{"compound": "gas-phase dissociative ionization e⁻ + Re(OMe) → Re⁺ + OCH3 + 2 e⁻", "method": "r²SCAN-D4//ωB97X-D3(BJ)", "remark": "not checked against measurements", "thermochemical threshold energy at 0 K [eV]": 10.34}
{"compound": "zincblende Si0.5Ge0.5", "space_group": "F-43m", "system": "P-vacancy pair (P(Ge)–V(Si)), an ordered alloy, charge -2, spin 1/2, about Cs symmetry, nucleus: Ge with 4 Si at 2.41 to 2.44 Å, 4.19 Å from the atom with the most spin, mean of 2 alike", "method": "DD-PBE0 on HSE06 geometries", "net spin on the atom (in its Voronoi cell) [electrons]": 0.029}
{"compound": "monoclinic InGaZnO4", "space_group": "P2/m", "system": "Zn-on-In antisite (Zn(In)), Ga and Zn ordered in rows, charge -1, on the In site with 6 O at 2.15 to 2.21 Å, atom: In with 6 O at 2.16 to 2.24 Å, 3.2 Å from the defect", "method": "HSE06 ΔSCF on r²SCAN geometries", "remark": "such values missed their lab check, which had only other elements", "core-level In 3d binding-energy shift (relative to the same site in the perfect crystal) [eV]": -0.38, "core-level In 3d binding-energy shift (relative to the mean over In's sites in the perfect crystal) [eV]": -0.36}
{"compound": "Mn substituting for Al at the Σ3 (112)[1-10] symmetric tilt grain boundary in CsCl-type NiAl", "system": "2.49 solute atoms per nm²", "method": "LDA + Landauer transport", "remark": "the same calculation in r2SCAN missed its lab check on pure metals' clean boundaries; the functionals differ widely on the added resistance; what a magnetic solute adds depends strongly on the functional; may not be converged", "specific resistance of one spin channel alone (spin up) [fΩ m²]": 0.636, "specific resistance of one spin channel alone (spin down) [fΩ m²]": 1.10}
{"compound": "Cl-covered Ru(0001) (1.0 Cl atoms per nm² on the terrace)", "system": "etch step *RuO + *Cl → RuOCl(g) (the Ru is an adatom, and takes Cl from the terrace), 1.01 nm² cell", "method": "r²SCAN+rVV10", "Bader charge of the reacting Cl atom at the transition state [e]": -0.52}
{"compound": "monoclinic HfO2", "space_group": "P21/c", "system": "interstitial Co (Co(i)), net spin 1 μB at charge 0 and 0 μB at charge -1", "method": "HSE06 hybrid DFT", "remark": "a lower electronic state was found; such energies were too low in their lab check", "vertical photoionization energy (electron release from charge -1) [eV]": 1.54}
{"compound": "TaN", "space_group": "P-6m2", "system": "Mo on Ta's site, rich limits set by the pure elements or spontaneous vacancies, ignoring other compounds", "method": "optB86b-vdW on r²SCAN geometries", "remark": "not checked against measurements", "solution energy (Ta-rich, Mo from bulk Mo) [eV]": 1.38, "solution energy (N-rich, Mo from bulk Mo) [eV]": -1.29}
{"compound": "C at the Σ5 (001) twist GB in fcc Cu", "system": "one solute atom per 0.64 nm²", "method": "RPBE", "remark": "only its sign in r2SCAN was checked against measurements", "Rice-Wang change in the work of separation per solute atom (negative if embrittling) (solute at its most stable site on either fracture surface) [eV]": -0.33}
{"compound": "Mo(110)-(2×1)-O (θ = 1/2, 3-fold hollow sites)", "system": "O atom (in C5MoO5; bonded to C, and to Mo of the surface; O-C 1.25 Å, O-surface Mo 2.17 Å) of reacted Mo(CO)6 (split into C5MoO5 (on Mo and O) and CO (on Mo)), coverage 0.89 per nm²", "method": "RPBE ΔSCF on r²SCAN+rVV10 geometries", "remark": "not checked against measurements; other products may be lower", "core-level O 1s binding-energy shift (relative to O bonded to C in gaseous hexacarbonylmolybdenum, after adding the adsorbate-free surface's work function) [eV]": -3.73}
{"compound": "a free-standing (110) film of 6 cation layers cut from tetragonal (P42/nmc) Hf0.5Zr0.5O2", "system": "indexed on a 3.6 × 3.6 × 5.2 Å cell, Hf and Zr in alternate planes, with 1 × (O added as a peroxide) on each face per 26 Å² cell", "method": "r²SCAN+rVV10", "remark": "not checked against measurements; only metastable; rough", "energy of a triplet state above the singlet [eV]": 3.9}
{"compound": "an O vacancy near the interface of orthorhombic Hf0.5Zr0.5O2(100) on amorphous SiO2", "system": "5.7 Å into the amorphous SiO2 from interface 1, at a site bonded to 2 Si", "method": "HSE06 hybrid DFT", "remark": "one site in one model; shallow levels aren't counted; includes a wider rearrangement of the stack", "stable charge with the Fermi level at the VBM of orthorhombic Hf0.5Zr0.5O2 [e]": 2, "stable charge with the Fermi level at the CBM of orthorhombic Hf0.5Zr0.5O2 [e]": 0.00}
{"compound": "bare Ta(110) surface", "system": "butanethiol adsorbed, 1.23 nm² cell", "method": "transition-state theory on r²SCAN+rVV10", "Arrhenius activation energy of molecular desorption (250 °C) [eV]": 2.00, "log10 of the prefactor of molecular desorption in s⁻¹ (250 °C)": 18.0, "log10 of the rate constant of molecular desorption in s⁻¹ (150 °C)": -5.8, "log10 of the rate constant of molecular desorption in s⁻¹ (250 °C)": -1.2, "log10 of the rate constant of molecular desorption in s⁻¹ (350 °C)": 1.8, "log10 of the rate constant of molecular desorption in s⁻¹ (450 °C)": 4.0}